Crystal & Space group & System & Theory & Remark & Result \\
\hline
Ir$_3$Cd$_2$P (iridium cadmium phosphide) & P4$_1$32 & - & DFT (r2SCAN) & - & V/N 15.7 A^3/atom \\
Sc$_2$Mo$_3$N$_6$ (scandium molybdenum nitride) & P6$_3$/mcm & - & DFT (r2SCAN) & - & E$_f$ -1.30 eV atom⁻¹ \\
half-Heusler ScPtSn & - & - & DFT (r2SCAN) & - & bulk modulus K 119 GPa \\
NbW2B & Cmcm & (150) surface & DFT (r2SCAN) & - & work function Φ 4.52 eV \\
BaBeSi (barium beryllium silicide) & P6$_3$/mmc & - & r2SCAN+rVV10 & - & V/N 24.1 A^3/atom \\
LiMg$_7$Mo$_{16}$O$_{32}$ (lithium magnesium molybdenum oxide) & P1 & - & r2SCAN+U & - & E$_f$ -2.22 eV atom⁻¹ \\
BaCa$_8$Y$_4$Hf$_{16}$Cu$_6$Te$_{12}$Se & P4/mmm & - & DFT (r2SCAN) & - & bulk modulus K 63 GPa \\
Zn3AlAsSe3 & C2221 & - & DFT (r2SCAN) & - & E$_f$ -0.79 eV atom⁻¹ \\
PtSn$_3$O$_8$ (platinum tin oxide) & Pmn2$_1$ & (010) surface plane & r2SCAN+rVV10 & - & ionization potential 7.20 eV \\
Y2Mo4O15 & P21/c & - & DFT (r2SCAN) & - & shear modulus 28 GPa; Young's modulus 71 GPa \\
Cd(OH)Cl & P-3m1 & - & HSE06+D3 & - & calculated minimum direct energy gap 3.50 eV; calculated band-gap energy (incl. SOC) 3.47 eV; mass density 4.56 g cm⁻³; decomposition energy (negative if stable) 73 meV/atom \\
Re$_{10}$OsC$_3$N$_2$ & P3m1 & - & DFT (r2SCAN) & - & E$_f$ -0.07 eV atom⁻¹ \\
Hf-Zr-Pd compound HfZrPd & P4/nmm & - & DFT (PBEsol) & - & shear modulus 56 GPa; Young's modulus 147 GPa \\
Zr-Pd-Au compound ZrPdAu & Pnma & (001) surface plane & the study of adsorption in HSE06 (starting from r2SCAN's structures) & - & adsorption energy E$_{ads}$ of H at the HSE06 level -0.59 eV; ΔE$_{ads}$(OH) at the HSE06 level -1.07 eV; HSE06 adsorption energy difference E$_{ads}$(H) − E$_{ads}$(OH) 0.48 eV \\
Be12GeSi8B3C9N3 & P31m & - & DFT (r2SCAN) & - & magnetic moment per atom 0.00 μB per atom \\
Zr$_2$NbSi$_2$ (zirconium niobium silicide) & Cmmm & - & DFT (r2SCAN) & - & E$_f$ -0.85 eV atom⁻¹ \\
Cu2VO4 & I41/amd & neutral O vacancy & DFT (r2SCAN) & - & change in net spin moment caused by a single vacancy -2 Bohr magnetons \\
Ba-Sc-Cu compound BaSc$_2$Cu$_9$ & R$\bar{3}$m & - & DFT (r2SCAN) & - & magnetic moment per atom 0.00 μB per atom \\
Cs2LiMgAsTe & P21/m & - & r2SCAN+rVV10 & - & calculated band gap E$_g$ 1.77 eV \\
NaGdZn₆V₁₆O₄₈ & P1 & - & hybrid DFT (HSE06) & - & calculated band gap E$_g$ 3.75 eV \\
Li$_{13}$W$_{15}$N$_{28}$ (lithium tungsten nitride) & C2/m & $\mathrm{Va_{N}}^{×}$ center, N-rich limit & DFT (r2SCAN) & - & E$_f$ 0.28 eV \\
Cr-Ir-Au compound Cr$_3$Ir$_2$Au$_2$ & I4/mmm & - & DFT (PBEsol) & - & E$_f$ -0.04 eV atom⁻¹ \\
Sr$_4$PdSe$_3$ (strontium palladium selenide) & R$\bar{3}$m & - & DFT (r2SCAN) & - & E$_f$ -1.87 eV atom⁻¹ \\
ThNiH$_3$ (thorium nickel hydride) & Cmcm & - & DFT (r2SCAN) & the magnetic order is undecided & magnetic moment per atom 0.02 μB per atom \\
Ac5Ni6Rh4B10C5 & I4/mmm & - & DFT (r2SCAN) & - & E$_f$ -0.46 eV atom⁻¹ \\
LiSr$_2$Zn$_2$GaN$_4$ & C2/m & - & DFT (r2SCAN) & - & magnetic moment per atom 0.00 μB per atom \\
CaO$_2$ (calcium oxide) & C2/c & - & the study of doping limits (r2SCAN+rVV10, against HSE06's band edges) & - & p-type doping limit relative to the valence band maximum -0.75 eV \\
KRuO$_4$ (potassium ruthenium oxide) & I4$_1$/a & - & DFT (r2SCAN) & - & shear modulus 12 GPa; Young's modulus 32 GPa \\
SeO2 & Pbcm & - & r2SCAN+rVV10 & - & magnetic moment per atom 0.00 μB per atom \\
MnO3Cl & Cmc21 & - & HSE06+D3 & - & magnetic moment per atom 0.00 μB per atom \\
Co$_9$PtAl$_5$Te$_2$ (cobalt platinum aluminum telluride) & I4mm & - & DFT (r2SCAN) & the magnetic order is undecided & magnetic moment per atom 0.47 μB per atom \\
Sc$_9$B$_6$N$_4$H$_4$ & P3m1 & - & DFT (r2SCAN) & - & mass density 3.76 g cm⁻³; decomposition energy (negative if stable) 34 meV/atom; cohesive energy per atom 5.70 eV atom⁻¹; electronic density of states at the Fermi level N(E$_F$) 0.25 per eV per atom \\